According to r²SCAN, WS2 grown at 1100 °C (anion share 0.8) with Ta at a doping level of 10^20.6 cm⁻³ (remark: an upper limit) has a decimal logarithm of the compensation charge density in cm⁻³ of 12.
According to r²SCAN, germanium containing 10^19.8 gallium atoms per cm³ and grown at 900 °C (remark: an upper limit) has a decimal logarithm of the compensation charge density in cm⁻³ of 12.